Calculated properties

MoCrNiIr (Pmmm, no. 47) | DFT-r2SCAN | imaginary part of the dielectric constant due to interband transitions at 0.5 eV 50 | imaginary part of the dielectric constant due to interband transitions at 0.75 eV 49 | imaginary part of the dielectric constant due to interband transitions at 1 eV 43 | imaginary part of the dielectric constant due to interband transitions at 1.25 eV 47 | imaginary part of the dielectric constant due to interband transitions at 1.5 eV 54 | imaginary part of the dielectric constant due to interband transitions at 2 eV 45
Mg₁₄AgIn (P4/mmm, no. 123) | DFT-r2SCAN | imaginary part of the dielectric constant due to interband transitions at 0.5 eV 149 | imaginary part of the dielectric constant due to interband transitions at 0.75 eV 87 | imaginary part of the dielectric constant due to interband transitions at 1 eV 47 | imaginary part of the dielectric constant due to interband transitions at 1.25 eV 29 | imaginary part of the dielectric constant due to interband transitions at 1.5 eV 24 | imaginary part of the dielectric constant due to interband transitions at 2 eV 8.9
CuHf₄N₃ (R-3m, no. 166) | DFT-r2SCAN | imaginary part of the dielectric constant due to interband transitions at 3 eV 5.1 | imaginary part of the dielectric constant due to interband transitions at 5 eV 5.3
SrAuZn₂Sn (Imm2, no. 44) | DFT-r2SCAN | imaginary part of the dielectric constant due to interband transitions at 3 eV 9.1 | imaginary part of the dielectric constant due to interband transitions at 5 eV 5.5
Ni₂Al (Pnma, no. 62) | DFT-r2SCAN | imaginary part of the dielectric constant due to interband transitions at 3 eV 8.2 | imaginary part of the dielectric constant due to interband transitions at 5 eV 11
Y2ScPd (P4/mmm) | DFT-r2SCAN | imaginary part of the dielectric constant due to interband transitions at 3 eV 7.4 | imaginary part of the dielectric constant due to interband transitions at 5 eV 6.2
La₄PdAgAu₂ (R-3m, no. 166) | DFT-r2SCAN | imaginary part of the dielectric constant due to interband transitions at 0.5 eV 56 | imaginary part of the dielectric constant due to interband transitions at 0.75 eV 26 | imaginary part of the dielectric constant due to interband transitions at 1 eV 19 | imaginary part of the dielectric constant due to interband transitions at 1.25 eV 15 | imaginary part of the dielectric constant due to interband transitions at 1.5 eV 13 | imaginary part of the dielectric constant due to interband transitions at 2 eV 14
Au₂Zn₂In (I4/mmm, no. 139) | DFT-r2SCAN | imaginary part of the dielectric constant due to interband transitions at 3 eV 7.9 | imaginary part of the dielectric constant due to interband transitions at 5 eV 4.0
Sc₃Ir₅B₂ (P4/mbm, no. 127) | DFT-r2SCAN | imaginary part of the dielectric constant due to interband transitions at 0.5 eV 11 | imaginary part of the dielectric constant due to interband transitions at 0.75 eV 13 | imaginary part of the dielectric constant due to interband transitions at 1 eV 22 | imaginary part of the dielectric constant due to interband transitions at 1.25 eV 42 | imaginary part of the dielectric constant due to interband transitions at 1.5 eV 37 | imaginary part of the dielectric constant due to interband transitions at 2 eV 25
La₂Cu₄GaSi₃ (P-4m2, no. 115) | DFT-r2SCAN | imaginary part of the dielectric constant due to interband transitions at 3 eV 13 | imaginary part of the dielectric constant due to interband transitions at 5 eV 8.9
SrAu₅Ga₂ (Immm, no. 71) | DFT-r2SCAN | imaginary part of the dielectric constant due to interband transitions at 0.5 eV 70 | imaginary part of the dielectric constant due to interband transitions at 0.75 eV 51 | imaginary part of the dielectric constant due to interband transitions at 1 eV 37 | imaginary part of the dielectric constant due to interband transitions at 1.25 eV 32 | imaginary part of the dielectric constant due to interband transitions at 1.5 eV 26 | imaginary part of the dielectric constant due to interband transitions at 2 eV 17
Sc₃RhIn₂Al₃ (P-62m, no. 189) | DFT-r2SCAN | imaginary part of the dielectric constant due to interband transitions at 0.5 eV 51 | imaginary part of the dielectric constant due to interband transitions at 0.75 eV 35 | imaginary part of the dielectric constant due to interband transitions at 1 eV 25 | imaginary part of the dielectric constant due to interband transitions at 1.25 eV 21 | imaginary part of the dielectric constant due to interband transitions at 1.5 eV 20 | imaginary part of the dielectric constant due to interband transitions at 2 eV 19